Crystal; Space group; Case; Method; Remark; Result
BAs; F-43m, cubic; non-dissociated screw dislocation, b = 1/2⟨110⟩, line direction ⟨110⟩, lowest-energy core found, periodic dislocation dipole, core separation 17 Å; dielectric-dependent r²SCAN hybrid on r²SCAN geometries; the same calculation in HSE06 missed its lab check; "highest filled level above the bulk valence band (with a bulk gap of 1.9 eV) 0.11 eV; lowest empty level above the bulk valence band (with a bulk gap of 1.9 eV) 1.39 eV"
BN; F-43m, cubic; non-dissociated 60° dislocation, dislocation with b = 1/2⟨110⟩ lying along ⟨110⟩ in the (111) slip plane, lowest-lying core structure located, periodic dipole model, 12 Å between cores; HSE06 on r²SCAN geometries; this method missed its lab check; "highest filled level above the bulk valence band (over both cores, with a bulk gap of 5.79 eV) 1.93 eV; lowest empty level above the bulk valence band (over both cores, with a bulk gap of 5.79 eV) 3.48 eV"
GaN; P6_3mc, hexagonal; threading dislocation of pure edge character (Burgers vector a), Burgers vector 1/3⟨11-20⟩, line along [0001], glide plane (1-100), core structure: 5/7 ring, dipole array with cores 17 Å apart; dielectric-dependent r²SCAN hybrid on r²SCAN geometries; the same calculation in HSE06 missed its lab check; "highest filled level above the bulk valence band (with a bulk gap of 3.7 eV) 1.30 eV; lowest empty level above the bulk valence band (with a bulk gap of 3.7 eV) 3.50 eV"
CdTe; F-43m, cubic; 30° Shockley partials, Burgers vector 1/6⟨112⟩, line along ⟨110⟩, glide plane (111), core structure: shuffle set, without the glide set's core column, dipole array with cores 21 Å apart; dielectric-dependent r²SCAN hybrid on r²SCAN geometries; "the same calculation in HSE06 missed its lab check; the cell has little or no gap, so it may not be converged"; "highest filled level above the bulk valence band (over both cores, with a bulk gap of 1.82 eV) 0.94 eV; lowest empty level above the bulk valence band (over both cores, with a bulk gap of 1.82 eV) 1.43 eV"
AlAs; F-43m, cubic; 90° Shockley partials, Burgers vector 1/6⟨112⟩, line along ⟨110⟩, glide plane (111), core structure: glide set, with the single-period reconstruction, dipole array with cores 20 Å apart; HSE06 on r²SCAN geometries; "this method missed its lab check; the cell has little or no gap, so it may not be converged; bands overlap or are partly filled"; "highest filled level above the bulk valence band (over both cores, with a bulk gap of 2.09 eV) 0.94 eV; lowest empty level above the bulk valence band (over both cores, with a bulk gap of 2.09 eV) 0.98 eV"
AlN; P6_3mc, hexagonal; threading mixed dislocation (TMD), b = 1/3⟨11-23⟩, line direction [0001], slip plane (1-100), lowest-energy core found, dislocation dipole with 17 Å core separation; dielectric-dependent r²SCAN hybrid on r²SCAN geometries; the same calculation in HSE06 missed its lab check; "highest filled level above the bulk valence band (over both cores, with a bulk gap of 6.64 eV) 0.71 eV; lowest empty level above the bulk valence band (over both cores, with a bulk gap of 6.64 eV) 5.74 eV"
C; Fd-3m, cubic; Lomer dislocation, Burgers vector 1/2⟨110⟩, line along ⟨110⟩, glide plane (001), core structure: 5/7 ring, dipole array with cores 12 Å apart; dielectric-dependent r²SCAN hybrid on r²SCAN geometries; "the same calculation in HSE06 missed its lab check; the crystal between the cell's cores is strongly sheared"; "highest filled level above the bulk valence band (with a bulk gap of 5.59 eV) 0.03 eV; lowest empty level above the bulk valence band (with a bulk gap of 5.59 eV) 4.74 eV"
InN; P6_3mc, hexagonal; 90° Shockley partial dislocation on the basal plane, 1/3⟨1-100⟩(0001) slip system, line direction ξ = ⟨11-20⟩, lowest-energy core of those found, dipole supercell with cores 12 Å apart; DFT-r2SCAN; "the same calculation in HSE06 missed its lab check; the cell has little or no gap, so it may not be converged"; "highest filled level above the bulk valence band (over both cores, with a bulk gap of 0.08 eV) 0.97 eV; lowest empty level above the bulk valence band (over both cores, with a bulk gap of 0.08 eV) 1.01 eV"
InP; F-43m; perfect screw dislocation, Burgers vector 1/2⟨110⟩, line along ⟨110⟩, core structure: glide set, reconstructed with a double period, dipole array with cores 20 Å apart; HSE06 on r²SCAN geometries; this method missed its lab check; "highest filled level above the bulk valence band (with a bulk gap of 1.36 eV) 0.14 eV; lowest empty level above the bulk valence band (with a bulk gap of 1.36 eV) 1.25 eV"
AlSb; F-43m, cubic; Lomer dislocation, Burgers vector 1/2⟨110⟩, line along ⟨110⟩, glide plane (001), core structure: 5/7 ring, dipole array with cores 22 Å apart; dielectric-dependent r²SCAN hybrid on r²SCAN geometries; "the same calculation in HSE06 missed its lab check; the crystal between the cell's cores is strongly sheared"; "highest filled level above the bulk valence band (over both cores, with a bulk gap of 1.92 eV) 0.35 eV; lowest empty level above the bulk valence band (over both cores, with a bulk gap of 1.92 eV) 1.33 eV"
GaP; F-43m, cubic; Lomer dislocation, Burgers vector 1/2⟨110⟩, line along ⟨110⟩, glide plane (001), core structure: 5/7 ring, dipole array with cores 19 Å apart; HSE06 on r²SCAN geometries; "this method missed its lab check; the crystal between the cell's cores is strongly sheared"; "highest filled level above the bulk valence band (over both cores, with a bulk gap of 2.23 eV) 0.37 eV; lowest empty level above the bulk valence band (over both cores, with a bulk gap of 2.23 eV) 1.58 eV"
BP; F-43m, cubic; non-dissociated screw dislocation, Burgers vector 1/2⟨110⟩, line along ⟨110⟩, core structure: glide set, reconstructed with a double period, dipole array with cores 16 Å apart; DFT-r2SCAN; the same calculation in HSE06 missed its lab check; "highest filled level above the bulk valence band (with a bulk gap of 1.42 eV) 0.16 eV; lowest empty level above the bulk valence band (with a bulk gap of 1.42 eV) 1.11 eV"